Simulation summary

Task: estimate the vdW-DF result for rutile TiO2 (space group P4_2/mnm, No. 136) ([110], [001] shear strain component = +3.6%) (remark: without LO-TO splitting).
Answer: top optical phonon 763 cm-1
Experiment gives unstrained TiO2 (rutile, P42/mnm) a highest zone-centre phonon of 826 cm⁻¹ (B2g, highest Raman-active mode).